zirconium niobium gallium germanide (ZrNbGaGe3) [C2, no. 5], (100) face
functional: DFT (r2SCAN)
γ_surf: 1.50 J m⁻²

Ti4Ge7MoF32 [P1, no. 1]
functional: r2SCAN+U+rVV10
calculated minimum direct band gap: 1.82 eV

LuCuS2 [P3m1]
functional: DFT-PBEsol
incompressibility: 89 GPa

CaBe2(NH3)2F6 [P-3, no. 147]
functional: r2SCAN+rVV10
net spin moment: 0.00 μB per atom

Sn3O2F2 [P2_1/c, no. 14]
functional: r2SCAN+rVV10
volume: 17.4 A^3/atom

SiC [P6cc]
functional: hybrid DFT (HSE06)
heat of formation: -0.02 eV per atom
expt.: SiC (β, cubic, F-43m): formation enthalpy = -65.3 kJ/mol (298 K)

iron indium oxide (Fe2In2O7) [Fd-3m, no. 227]
functional: DFT (r2SCAN)
volume: 10.2 A^3/atom

EuB2O4 [Pccn, no. 56]
functional: r2SCAN, without spin-orbit coupling, at 300 K
electron effective mass for density of states calculations: 0.42 m_e
hole DOS mass: 23.13 m_e

lithium titanium oxide (LiTi3O4) [I4/mmm, no. 139]
functional: DFT (r2SCAN)
heat of formation: -2.74 eV per atom

WFe4Pb2 intermetallic [Ibam, no. 72]
functional: DFT (r2SCAN)
mass density: 11.09 g/cm³
energy above the lowest-energy combination of other phases: 519 meV atom⁻¹
E_coh per atom: 4.09 eV per atom
DOS at the Fermi level: 0.69 per eV per atom

CoGa3(BO3)4 [R32, no. 155]
functional: DFT (r2SCAN)
heat of formation: -2.23 eV per atom

lanthanum germanide (La3Ge5) [Cmcm, no. 63]
functional: DFT (r2SCAN)
volume: 23.9 A^3/atom